Simulation summary

- Co1 Hg2 Nb2 O8 (C2/c): PBE+U atomic volume 13.2 Å3/atom